Formula & Space group & Functional & Enthalpy of formation [eV atom⁻¹] \\
\hline
hexagonal Sc$_{2}$MgB$_{6}$ & P6/mmm & r2SCAN & -0.67 \\